crystal  method  Al z-coordinate relative to the top atoms of the clean slab (positive towards vacuum) [angstrom]  Al offset from the lattice site [angstrom]  d_Al–Al (Al atom to closest Al) [angstrom]  partial charge on Al from Bader analysis [e]  max. host atom displacement [angstrom]
one aluminum atom incorporated at the titanium lattice site 1.3 Å below the Al<sub>3</sub>Ti (110) surface terminated by aluminum  rev-vdW-DF2  -0.90  0.36  2.74  0.02  0.19